HSE06 at r²SCAN's lattice predicts that substitutional N paired with substitutional Se in diamond cubic Si (charge 0, C3v symmetry, local vibrational mode: the only one, 2-fold degenerate) has a harmonic frequency calculated in the 64-atom host supercell with one k-point of 669 cm-1.